First-principles data

When the SH⁻ + Sc DEA channel of gaseous Sc(SH) is calculated with CCSD(T)//ωB97X-D3(BJ) (remark: not checked against measurements; a ground state's spin is unsure), the thermochemical threshold at 0 K is 0.93 eV.
We ran ωB97M-V//ωB97X-D3(BJ) on the gas-phase dissociative ionization e⁻ + ZnMe2(NCMe) → ZnMe2 + MeCN⁺ + 2 e⁻ (NCMe: acetonitrile) (remark: not checked against measurements) and found that its thermochemical threshold at 0 K is 12.02 eV.
When the gas-phase DEA reaction AlBrI + e⁻ → AlBr⁻ + I is calculated with r2SCAN-D4//ωB97X-D3(BJ) (remark: not checked against measurements), the thermochemical threshold at 0 K is 1.49 eV.
When I⁺ fragment ion production via e⁻ + SbH$_{2}$I → SbH$_{2}$ + I⁺ + 2e⁻ in the gas phase is calculated with r2SCAN-D4//ωB97X-D3(BJ) (remark: not checked against measurements), the thermochemical threshold at 0 K is 12.47 eV.